formula & space group & method & formation energy [eV/atom] \\
\hline
MgTeO₄ & P2/c & HSE06 & -1.6 \\